Compound	Space group	System	Method	Remark	Result	experiment
Mg<sub>2</sub>Cu<sub>5</sub>O<sub>7</sub>	Imm2	-	PBEsol	-	mass density 5.041 g/cm3; avg. NN distance r<sub>NN</sub> 1.935 angstrom; cell parameter a 3.325 angstrom; b-axis length 22.97 angstrom; c-axis lattice parameter 4.126 angstrom; ⟨d⟩ from the Cu site to its 4 NNs 1.937 angstrom	-
Ba<sub>4</sub>PBiSe	I4mm	-	HSE06	-	mass density 4.694 g/cm3; avg. NN distance r<sub>NN</sub> 3.132 angstrom; cell parameter a 5.888 angstrom; c-axis lattice parameter 17.72 angstrom; ⟨d⟩ from the Se site to its 5 NNs 3.024 angstrom	-
CeSi<sub>2</sub> (cerium disilicide)	I4<sub>1</sub>/amd	-	PBEsol	-	mass density 5.661 g/cm3; avg. NN distance r<sub>NN</sub> 2.590 angstrom; cell parameter a 4.046 angstrom; c-axis lattice parameter 14.06 angstrom; ⟨d⟩ from the Ce site to its 12 NNs 3.094 angstrom	density = 5.45 g/cm³ (X-ray density), a = 4.192 Å (ThSi2 type, 298 K)
Al<sub>4</sub>NP<sub>2</sub>Sb	P1	-	r2SCAN	-	mass density 3.145 g/cm3; avg. NN distance r<sub>NN</sub> 2.135 angstrom; cell parameter a 7.443 angstrom; b-axis length 7.599 angstrom; c-axis lattice parameter 7.785 angstrom	-
Nb<sub>8</sub>CuNi<sub>3</sub>In<sub>12</sub>	R-3m	-	r2SCAN	-	mass density 8.929 g/cm3; avg. NN distance r<sub>NN</sub> 2.667 angstrom; cell parameter a 11.17 angstrom; c-axis lattice parameter 12.19 angstrom; mean radius of the first coordination shell around the indium site 2.858 angstrom	-
Hf3Sn	Pm-3n	-	r2SCAN	-	mass density 12.58 g/cm3; avg. NN distance r<sub>NN</sub> 2.867 angstrom; cell parameter a 5.569 angstrom; ⟨d⟩ from the Hf site to its 14 NNs 3.236 angstrom	-
YSc<sub>2</sub>AlN<sub>4</sub>	Cm	-	r2SCAN	-	mass density 4.675 g/cm3; avg. NN distance r<sub>NN</sub> 2.141 angstrom; cell parameter a 10.52 angstrom; b-axis length 3.163 angstrom; c-axis lattice parameter 5.651 angstrom; β angle of the conventional unit cell 98.40 °	-
MgCuAgI<sub>4</sub>	Aem2	-	HSE06	-	mass density 4.593 g/cm3; avg. NN distance r<sub>NN</sub> 2.707 angstrom; cell parameter a 9.092 angstrom; b-axis length 8.975 angstrom; c-axis lattice parameter 12.47 angstrom	-
Fe8Ag	I4/mmm	-	PBEsol	-	mass density 8.673 g/cm3; avg. NN distance r<sub>NN</sub> 2.401 angstrom; cell parameter a 8.563 angstrom; c-axis lattice parameter 2.897 angstrom; ⟨d⟩ from the Fe site to its 12 NNs 2.590 angstrom	-
YNiAl<sub>4</sub>Sn<sub>2</sub>	R-3m	-	r2SCAN	-	mass density 4.878 g/cm3; avg. NN distance r<sub>NN</sub> 2.570 angstrom; cell parameter a 4.223 angstrom; c-axis lattice parameter 32.60 angstrom; ⟨d⟩ from the Sn site to its 7 NNs 2.906 angstrom	-
Sc<sub>4</sub>RuNi<sub>2</sub>Zn	R-3m	-	r2SCAN	-	mass density 5.836 g/cm3; avg. NN distance r<sub>NN</sub> 2.719 angstrom; cell parameter a 4.525 angstrom; c-axis lattice parameter 22.32 angstrom; ⟨d⟩ from the Ni site to its 14 NNs 2.962 angstrom	-
NbNi<sub>5</sub>Mo<sub>6</sub>	Immm	-	r2SCAN	-	mass density 9.676 g/cm3; avg. NN distance r<sub>NN</sub> 2.536 angstrom; cell parameter a 4.461 angstrom; b-axis length 5.431 angstrom; c-axis lattice parameter 13.63 angstrom; ⟨d⟩ from the Ni site to its 8 NNs 2.613 angstrom	-
NpAu<sub>2</sub>Ge<sub>2</sub>	I4/mmm	-	PBEsol	not the ground state	mass density 13.43 g/cm3; avg. NN distance r<sub>NN</sub> 2.635 angstrom; cell parameter a 4.225 angstrom; c-axis lattice parameter 10.75 angstrom; ⟨d⟩ from the Ge site to its 5 NNs 2.548 angstrom	-
Mg2Sc2Pd3Pt9	Cm	Cm order with 33% unlike pairs	r2SCAN	-	mass density 14.88 g/cm3; avg. NN distance r<sub>NN</sub> 2.770 angstrom; cell parameter a 16.75 angstrom; b-axis length 5.593 angstrom; c-axis lattice parameter 5.595 angstrom; β angle of the conventional unit cell 109.5 °	-
Na<sub>2</sub>Mo<sub>2</sub>O<sub>7</sub> (disodium dimolybdate)	P-1	-	PBEsol	-	mass density 3.681 g/cm3; avg. NN distance r<sub>NN</sub> 1.866 angstrom; cell parameter a 6.117 angstrom; b-axis length 7.565 angstrom; mean radius of the first coordination shell around the sodium site 2.337 angstrom	Na2Mo2O7 (orthorhombic, Cmce): density = 3.53 g/cm³
In<sub>2</sub>Ga<sub>3</sub>N<sub>3</sub>Sb<sub>2</sub>	R3m	-	r2SCAN	-	mass density 6.418 g/cm3; avg. NN distance r<sub>NN</sub> 2.267 angstrom; cell parameter a 3.263 angstrom; c-axis lattice parameter 60.98 angstrom; ⟨d⟩ from the N site to its 4 NNs 2.023 angstrom	-